Calculated properties

crystal, case, functional, remark, isotropic ¹⁰¹Ru hyperfine coupling a [MHz], axial ¹⁰¹Ru hyperfine coupling b (A∥ = a + 2b) [MHz]
4H-carborundum, "Ru_i defect, 4H polytype, charge -1, spin 1/2, about C1 symmetry, nucleus: Ru with 4 C at 2.00 to 2.17 Å and 6 Si at 2.16 to 2.48 Å, part of the defect and with the most spin", PBEsol on HSE06 geometries, "transition-metal guests' couplings missed their lab check; the orbital term is left out, and may be large", 22.5, -13.7